Simulation summary

We ran optB86b-vdW on orthorhombic Sn<sub>2</sub>Pb<sub>2</sub>SSe<sub>2</sub>Te (Pmm2) (remark: doubtful: the cell and its end members may not have kept one structure) and found that its mixing enthalpy with respect to Pmm2 Pb<sub>4</sub>SSe<sub>2</sub>Te and Pmm2 Sn<sub>4</sub>SSe<sub>2</sub>Te is 8.452 meV per atom. When SnPb3SSe2Te (Pmm2) is calculated with r2SCAN (remark: doubtful: the cell and its end members may not have kept one structure), the mixing enthalpy with respect to Pmm2 Pb<sub>4</sub>SSe<sub>2</sub>Te and Pmm2 Sn<sub>4</sub>SSe<sub>2</sub>Te is 0.266 meV per atom.